DFT results

Formula	Symmetry	Case	Functional	Remark	(+2/+1) charge transition level above the VBM [eV]	dε(+2/+1)/dP, referenced to the VBM [meV/GPa]	Pressure dependence of the (+2/+1) level depth below E<sub>C</sub>, d(E<sub>C</sub> − E<sub>T</sub>)/dP [meV/GPa]
hafnium oxide (HfO<sub>2</sub>)	Pca2<sub>1</sub>, no. 29	substitutional Y on the Hf site paired with substitutional N on the O site, lowest-energy configuration for each charge state	DD-r²SCAN	not checked against measurements	1.98	-1	12